First-principles data

ScRuCo2C (P4/mmm) by hybrid DFT (HSE06) (remark: doubtful) -> formation energy -0.3 eV per atom
Al2BP2As (I-4m2) by DFT-PBEsol -> calculated band gap 0.6 eV
BaAg2GaGe (I-4m2) by PET-MAD-S 1.6 (machine-learned potential) -> elastic constant C44 23.87 GPa, Poisson's ratio (Hill average) 0.337, longitudinal speed of sound in a polycrystal 3.354 km/s, transverse speed of sound in a polycrystal 1.662 km/s, elastic Debye temperature 192.7 K
Fe2Ni3Pd (P4/mmm) by hybrid DFT (HSE06) (remark: doubtful: it relaxed to a cell whose proportions differ from the given one's by over 8%) -> magnetic moment 1.6 μB per atom